Computed values

Compound & Symmetry & Theory & Average Ti-site bond length (7 nearest neighbors) [Å] \\
\hline
monoclinic ZrTiO4 & Pc & DFT (r2SCAN) & 2.135 \\